Task: estimate the DFT (r2SCAN) result for Fe2PdPt in P4/mmm.
Answer: magnetic moment per atom 1.78 μB per atom

Q: What does r2SCAN+rVV10 give for GaGeMn in P4/nmm?
A: The volume is 15.7 Å³ per atom.

Q: What does DFT (r2SCAN) give for Be<sub>2</sub>GdIr<sub>2</sub> in I4/mmm?
A: The formation energy per atom is -0.71 eV atom⁻¹.

Task: estimate the r2SCAN+rVV10 result for BrCl<sub>3</sub>Pd<sub>2</sub> in P-1.
Answer: volume 24.0 Å³ per atom